DFT results

gas-phase reaction between VOCl3 and SiF2 yielding the insertion product VO(SiClF2)Cl2 by transition-state theory with Eckart tunneling on PW6B95-D3(BJ)//ωB97X-D3(BJ) (remark: the same calculation in ωB97M-V missed its lab check on rates; may be far slower at low pressure) => log10 k_HPL at 100 °C (k in cm³/molecule/s) -14.9, log10 k_HPL at 200 °C (k in cm³/molecule/s) -14.7, log10 k_HPL at 300 °C (k in cm³/molecule/s) -14.6, log10 k_HPL at 400 °C (k in cm³/molecule/s) -14.5
alpha-quartz SiO2 [P3221], (Al_Si + Al_Si) complex, most stable geometry for each charge state by DFT-r2SCAN (remark: the supercell may bias an open shell's anisotropy; not checked against measurements) => dΔE_f/dε for (001) in-plane biaxial strain (positive in tension), q = -1, ε_F = 0 at the VBM -91 meV/%, strain sensitivity of the defect formation energy under [100] uniaxial tensile stress, signed minimum over orientations (q = -1, Fermi level at VBM) -52 meV/%, max ∂E_form/∂ε for [100] uniaxial stress, tension positive, maximum taken over orientations, charge state q = -1, ε_F = VBM -28 meV/%
alpha-Al2O3, As_O center, M_tot = 0 μ_B at q = +5, M_tot = 1 μ_B at q = +4 by DD-r2SCAN (remark: it has rearranged away from the named sites; an unsure charge correction; such values missed their lab check) => PL FWHM (0 K, electron capture, initial charge +5) 0.73 eV, emission linewidth at 0 K for hole capture by the +4 charge state 0.71 eV
HfZrO4 [Pc], (Sc_Hf + W_Hf) complex, polar orthorhombic phase, Hf and Zr in alternate (001) planes, charge 0, spin 1/2, about C1 symmetry, nucleus: Hf with 7 O at 2.03 to 2.26 Å, 3.8 Å from the atom with the most spin by PBEsol on HSE06 geometries (remark: hardly checked against measurements for such a metal; the isotropic part lacks core polarization) => isotropic hyperfine coupling constant of ¹⁷⁷Hf 3.49 MHz, ¹⁷⁷Hf anisotropic hyperfine parameter b (A∥ = a + 2b) 0.37 MHz
(0001)-oriented wurtzite Al0.67Sc0.33N between short-circuited titanium-terminated TiN(111) electrodes, 8 cation planes thick, ordered alloy with zigzag chains of the rarer cation, rock-salt TiN strained to fit the film, abrupt single-domain model, polarized from bottom to top, with one added H atom in the layer of cation plane 5 from the bottom, one per 55 Å², neutral cell by PBEsol with a finer k-mesh on r2SCAN+rVV10 geometries (remark: not checked against measurements; the electrode is strained by up to 5.6%) => added-H formation energy with H2 at 0 K as reference, no corrections 1.13 eV
reduced-density amorphous InGaZnO4 (ρ = 5.24 g cm⁻³), O atom (bonded to 2 Ga and 2 Zn; to 2 Ga and 1 Zn without the defect; 3.22 Å from the defect) at an O vacancy with one H 2.4 Å away (charge -1; as H on metal; the missing O was bonded to 1 Ga and 2 Zn; the metals nearest to the vacant site are Zn at 1.5 Å, Ga at 1.6 Å, Zn at 1.6 Å, Zn at 3.5 Å and Ga at 3.6 Å) by DFT-r2SCAN (remark: not checked against measurements; a learned potential made the glass; metals trap two of the electrons, and in HSE06 such forms are almost never as stable as charge +1; without the cell's charged background, about 0.2 eV higher per unit of positive charge; with the core hole its sign may differ) => initial-state O 1s core-level shift (CLS) from the mean O binding energy in the defect-free film -0.30 eV, initial-state O 1s core-level binding energy shift relative to the same atom in the defect-free structure -0.08 eV
pristine Pt(111), ordered monolayer of the phosphonic acid C18H39O3P (R-PO(OH)2 → RPO3H* + ½ H2, R = octadecyl), packing density 5 molecules/nm², 1 per supercell by rev-vdW-DF2 (remark: this kind of calculation missed its lab check; such changes were mostly too negative; includes a rearrangement of the surface) => ΔΦ -2.35 eV
a Ga vacancy near the interface of Al2O3 on As-terminated In0.5Ga0.5As(001), 8.3 Å into the In0.5Ga0.5As from interface 1, the upper As-terminated (001) face of In0.5Ga0.5As against Al2O3, at a site bonded to 4 As by HISS (remark: one site in one model; a metastable level in HSE06; not converged with the cell's size; a broken-symmetry spin state; the same calculation in HSE06 missed its lab check) => thermodynamic charge transition level ε(-1/-2) referenced to the In0.5Ga0.5As valence band maximum 0.35 eV
Na-substituted BaTiO3 perovskite (2 Na replacing Ba, 1 O vacancy, 8-f.u. cell), lowest-energy configuration found, zero stress, space group Pm, pseudocubic axes with a ≤ b ≤ c by DFT (LDA) (remark: not checked against measurements) => unit cell parameter a 3.883 Å, unit-cell dimension b 3.929 Å, lattice constant c 3.952 Å, formula-unit volume 60.29 Å^3, mean interoctahedral B–X–B bond angle 172.3 °, largest deviation of α, β or γ from 90° 0.1 °
cubic Ag [Fm-3m], Ga_Ag at the (111) CTB by RPBE on rescaled r2SCAN geometries (VASP) (remark: not checked against measurements) => segregation energy at the site closest to the fault plane (negative = bound) -0.015 eV
wurtzite Al0.67Sc0.33N(0001) capacitor with short-circuited Pt(111) electrodes, 8 cation planes thick, ordered alloy with zigzag chains of the rarer cation, fcc Pt strained to fit the film, abrupt single-domain model, polarized from bottom to top, with one added N atom in the layer of cation plane 3 from the bottom, one per 55 Å², neutral cell, planes counted from the interface that the polarization points away from by r2SCAN+rVV10 (remark: not checked against measurements) => change in band position relative to the Fermi level in cation plane 7 on introducing the defect 0.05 eV, change in band position relative to the Fermi level in cation plane 8 on introducing the defect 0.02 eV
niobium (110) surface, bare before adsorption, with 6.5 × 10¹⁴ I atoms/cm² adsorbed, removal of one surface atom as NbI3(g), periodic surface cell, 0.92 nm² in area by rev-vdW-DF2//r2SCAN+rVV10 (remark: not checked against measurements; an upper bound) => E_rem, lowest value among the sites found, any ligands sourced from the surface 8.37 eV
GaAlAs2 (P-4m2) with Mg on 12.5% of the Al sites (1.4×10²¹ cm⁻³), ordered alloy, periodic array of neutral dopants, at the undoped r2SCAN lattice, site symmetry -42m by DFT-r2SCAN (remark: not checked against measurements) => average distance from Mg to its nearest neighbors 2.544 Å, Mg displacement from the substitutional site 0.00 Å, mean NN distance d_NN of the replaced atom (undoped host) 2.454 Å
surface reaction CF3CHO_ads → CF3CO_ads + H_ads on single-crystal Ir(100) by rev-vdW-DF2 (remark: this method missed its lab check; no saddle was found on the path) => barrier along the proposed path, relative to the adsorbed reactant 0.00 eV, energy of the highest point on the proposed path relative to the gas-phase reactant -1.42 eV
SiH3Cl* → SiH2Cl* + H* over Si-terminated NbSi2(10-12) in the presence of 3.9 N(CH3)2 per nm², slab area 1.53 × 10⁻¹⁴ cm² per cell by harmonic transition-state theory on RPBE//rev-vdW-DF2 (remark: an adsorbed state may be short-lived; the layer rearranges into a higher form than its reference, and a lower one may exist; the reactant is unbound in this method, so this means little) => log10 k_fwd (s⁻¹) at 200 °C 4.5, log10 k_fwd (s⁻¹) at 300 °C 5.6, log10 k_fwd (s⁻¹) at 400 °C 6.4
diamond cubic Si, Rh_i center, charge +1, spin 1, about Td symmetry, nucleus: Rh with 10 Si at 2.45 to 2.75 Å, part of the defect and with the most spin by DD-PBE0 on HSE06 geometries (remark: transition-metal guests' couplings missed their lab check; the orbital term is left out, and may be large) => Fermi contact hyperfine coupling of ¹⁰³Rh 20.3 MHz, anisotropic ¹⁰³Rh hyperfine constant b (A∥ = a + 2b) 0.00 MHz
Pca2₁ HfO2 with 12.5% La on cation sites and 6.25% F on anion sites, unstressed, disorder represented by a single Hf28La4O60F4 quasirandom cell by DFT-PBEsol => ⟨ε^S⟩, static relative permittivity 23.3, ε_a at fixed strain (static, long axis) 21.2, ε_b at fixed strain (static) 24.6, static dielectric constant along the polar c axis at fixed strain 24.3
cubic GaP, (O_P + v_Ga) complex, charge 0, C3v symmetry, local vibrational mode: the highest of 2, 2-fold degenerate by DFT-r2SCAN => fraction of the mode's kinetic energy localized on the defect's O atom 0.86
ferroelectric orthorhombic HfO2, C_O center, at the O site with 4 Hf neighbors (average distance 2.18 Å), spin moment 0 μB in the +2 charge state and 1 μB in the +1 charge state, with the +1 charge state in a metastable structure by DFT-r2SCAN (remark: it has rearranged away from the named sites; such barriers missed their lab check, and real ones can be far lower) => Marcus barrier for electron capture in charge state +2 0.01 eV, ΔE_b for hole capture, q = +1 (classical, from potential energy curves along the configuration coordinate) 1.75 eV, Marcus activation energy for hole capture by the defect in charge state +1 1.61 eV
the gas-phase protolysis Sn(CH3)4 + CH3SH → Sn(CH3S)(CH3)3 + CH4 by r2SCAN-D4//ωB97X-D3(BJ) (remark: the same calculation in ωB97M-V missed its lab check on activation energies) => ΔH‡ (298 K, singlet path, vs. separated reactants) 131.6 kJ mol⁻¹
GaN(10-10) with one NH2 adsorbed at each top-layer Ga site and one H at each top-layer N site, adsorbed product of the step N-H* + GaMe3 → N-GaMe2* + CH4, surface coverage 1.01 nm⁻² by r2SCAN on r2SCAN+rVV10 geometries (remark: the product may have lower forms) => adsorption-induced vacuum level shift ΔE_vac (relative to the surface without adsorbate) 0.09 eV
the reactant complex of the gas-phase ligand exchange Ga(CH3)F2 + Al(CH3)3 → Ga(CH3)2F + Al(CH3)2F, singlet by r2SCAN-D4//ωB97X-D3(BJ) (remark: not checked against measurements) => ΔH_298 with respect to the isolated reactants -61.9 kJ mol⁻¹
cubic AlAs [F-43m], Al primary knock-on atom (PKA), E_recoil = 10.9 eV, single run, T = 0 K, N = 144 atoms, CN = 4 (As), PKA direction [-1 1 0.2], 43° off the PKA→As bond vector, impact parameter b = 0.6 Å to Al 4.0 Å ahead by HSE06 on r2SCAN geometries (remark: not checked against measurements) => excess energy of the relaxed damaged cell over the undamaged cell 5.48 eV
initially bare 4H-SiC(11-20), after adsorbing 14.9 O per nm², 1.07 nm² cell by r2SCAN+rVV10 (remark: a lower structure may exist; a rebuilt layer, which a real surface needn't reach) => mean Bader charge before modification of surface C bonded to 1 O of the added atoms -2.78 e, final-state mean Bader charge of surface carbon bonded to 1 added O 0.59 e
the product complex of the gas-phase ligand exchange Co(acac)2 + SiH2I2 → Co(acac)I + SiH2IOC(CH3)(CHC(CH3)(O)), quartet; acac: acetylacetonate by ωB97M-V//ωB97X-D3(BJ) (remark: not checked against measurements) => ΔH_298 with respect to the isolated reactants -92.4 kJ mol⁻¹
amorphous Ga-Zn oxide (Ga:Zn = 1:1), Zn atom (neighbours O at 1.95, 1.98, 2.06, 2.10 and 2.44 Å; nearest metal Zn at 2.98 Å; 3.72 Å from the defect) at interstitial H (charge +1; as a hydroxyl; nearest metals Ga at 2.4 Å, Ga at 2.5 Å, Ga at 2.6 Å, Zn at 2.9 Å and Zn at 3.1 Å) by LAK ΔSCF on r2SCAN geometries (remark: not checked against measurements; a learned potential made the glass; includes a lasting rearrangement of the glass; without the cell's charged background, about 0.2 eV higher per unit of positive charge) => Zn 2p core-level binding energy shift relative to the Zn average in the defect-free film -0.02 eV
Ge (Fd-3m) with Zn on 3.12% of the Ge sites (1.4×10²¹ cm⁻³), periodic array of neutral dopants, at the undoped r2SCAN lattice, no spin-orbit coupling, conduction band edge taken at L by HSE06 on r2SCAN geometries (remark: this method missed its lab check) => absorption-edge upshift ΔE (undoped host + jellium, same hole concentration p) 1.225 eV, conductivity effective mass of the undoped host with an equal hole concentration in jellium 0.357 mₑ, unscreened plasma energy E_p of the host crystal with the same hole density compensated by jellium instead of dopant ions 3.25 eV
Ti-doped antipolar orthorhombic Pbca Hf0.5Zr0.5O2 with 12.5% of the cation sites occupied by Ti, epitaxially strained to the (111) plane of the polar phase at -2% biaxial strain, in its own lowest-energy orientation, single Hf14Zr14Ti4O64 SQS by HSE06 on r2SCAN+rVV10 geometries (remark: not checked against measurements) => HOMO energy relative to the polar Pca2_1 film, anion-aligned -0.13 eV, CBM relative to the polar Pca21 film's CBM, anion-aligned -0.14 eV
a 4-atom Re cluster on monolayer WS2 by r2SCAN+rVV10 (remark: this method missed its lab check; reactions weren't searched for, so a lower one may exist) => relative energy of the surface-bond-cleaving geometry versus the lowest-lying intact geometry -0.63 eV
single Mn adatom on monolayer h-BN under 1.5% of biaxial tension by DFT-PBEsol (remark: the same calculation in r2SCAN+rVV10 missed its lab check on metal adatoms; a closer site of lower spin may have been missed) => ΔE_ads from the free atom (negative = exothermic) -0.084 eV
clean NiSi(010) surface (indexed in Pnma with b as the shortest axis), C atom (bonded to H, O and 2 C; one of 4 alike) of intact adsorbed Ti(OiPr)4, surface coverage 0.44 nm⁻² by r2SCAN on r2SCAN+rVV10 geometries (remark: the thin slab distorts; the surface is metastable, as it has a lower form; partly dissociated, with a bond stretched by over 18%) => Q_Bader of C (ground state) 0.44 e, final-state Bader charge of C, including the core-hole charge -0.64 e, adsorbate Bader electron gain in the core-hole state (overstates charge transfer) 0.50, initial-state ΔBE(C 1s) range across like atoms (max − min) 0.39 eV
amorphous SiO2 containing one OH for every six silicon atoms (simulated as Si36O75H6), reaction Si-O + HBr → Si-Br + H-O of one molecule with one Si-O bond, one bond selected for low E_TS, r = 1.63 Å, CN(attacked Si) = 4 O, CN(leaving O) = 2 Si, θ(Si–O–Si) = 136° by PBE0-D3(BJ) on r2SCAN+rVV10 geometries (remark: the glass is a bond-switching model) => computed electronic gap of the cell at k = 0 before the gas molecule enters 8.26 eV, computed cell bandgap at the Γ point with the molecule adjacent, prior to reaction 7.21 eV, computed E_g (Γ point, TS) 6.29 eV, computed Γ-point band gap of the product supercell 7.36 eV